DFT results

* rhombohedral Mg<sub>2</sub>PH (#166): vdW-DF (remark: without LO-TO splitting) ω<sub>max</sub>(Γ) 1623 1/cm
* tetragonal PdBaSi<sub>3</sub> (#107): OFR2 cell volume per atom 19.6 A^3/atom
* orthorhombic Ru<sub>3</sub>Co<sub>3</sub>Ta<sub>2</sub> (#69): DFT-r2SCAN formation energy -0.11 eV atom⁻¹
* tetragonal Ga<sub>3</sub>PAs<sub>2</sub> (#139): DFT-r2SCAN formation energy -0.03 eV atom⁻¹
* tetragonal CdAg<sub>2</sub>Se<sub>4</sub> (#88), at 8 gigapascals: DFT-HSE06 computed band-gap energy 0.87 eV
* hexagonal AuNaF<sub>2</sub> (#194): DFT-PBEsol (remark: without LO-TO splitting) ω<sub>max</sub>(Γ) 365 1/cm
* monoclinic Pb<sub>7</sub>Se<sub>2</sub>Te<sub>5</sub> (#12): AM05 computed band-gap energy 0.63 eV
* orthorhombic Nb<sub>5</sub>Ta (#65), same cell size and shape as TaMo<sub>5</sub>: DFT-PBEsol (remark: without LO-TO splitting) ω<sub>max</sub>(Γ) 248 1/cm
* tetragonal Ga<sub>2</sub>Au<sub>2</sub>Ba (#139), under uniaxial strain of +2.25% in the [001] direction, other dimensions fixed: DFT-HSE06 density of states within about 0.2 eV of the Fermi energy 0.459 states/eV per atom, E(ε) − E(0) 2.163 meV/atom, uniaxial normal stress (compression negative) 1.343 GPa
* Sr3TiAl2O9 (P-3m1): MACE-MPA-0 (machine-learned potential) formation energy -2.95 eV atom⁻¹
* cubic ThCdF<sub>6</sub> (#225), same cell size and shape as CaThF<sub>6</sub>: HISS computed band-gap energy 8.43 eV
* tetragonal AlZn<sub>3</sub> (#139): DFT-HSE06 density of states within about 0.2 eV of the Fermi energy 0.277 states/eV per atom, mean magnitude of the group velocity on the Fermi surface 14.46 10⁵ m/s